[r2SCAN+rVV10//rev-vdW-DF2] CH₃CH(C)NC(CH₃)NCH(CH)CH₃* fragmentation step giving CH₃CH(C)NC(CH₃)N* + CH₃CHCH* on an Co(0001) slab (remark: not checked against measurements; its magnetic state may differ from rev-vdW-DF2's): reaction energy (each species adsorbed separately) = -0.32 eV
[PBEsol on HSE06 geometries] monoclinic InGaZnO₄ (P2/m), point defect Zn_In, Ga and Zn ordered in rows, charge +1, spin 1, on the In site with 6 O at a mean 2.19 Å, about Cs symmetry, nucleus: Zn with 4 O at 1.95 to 2.06 Å, 2.06 Å from the atom with the most spin, mean of 2 alike: quadrupole coupling eQVzz/h of ⁶⁷Zn = 15.3 MHz, net spin on the atom (in its Voronoi cell) = 0.040 electrons
[transition-state theory on r2SCAN+rVV10] otherwise clean (110)-oriented In₀.₅Ga₀.₅As surface, reaction CH3* + H* → CH4(g) (recombinative desorption) at two bonded surface atoms (Ga-CH3 and As-H), in-plane supercell area 1.46 nm² (remark: this method missed its lab check on barriers; a higher saddle may lie on the way; one random arrangement of the alloy): log10 of the rate constant of crossing the barrier in s⁻¹ (400 °C) = 2.2, log10 of the rate constant of crossing the barrier in s⁻¹ (550 °C) = 4.1, log10 of the rate constant of crossing the barrier in s⁻¹ (700 °C) = 5.5
[r2SCAN+rVV10] acetic acid adsorbed on AlN(0001), with NH2 on three in four of the top Al atoms and NH3 on the rest, coverage 1.00 per nm², intact (remark: the slab has an unscreened polarization field; at best metastable, as a reacted form is lower in r2SCAN+rVV10): net Bader charge on the adsorbate = -0.09 e, vacuum level shift on adsorption = 0.05 eV